Calculated properties

LiH [Fm-3m], (110) surface, 4.2 Å film
functional: DFT-PBE
surface formation energy: 0.77 J/m²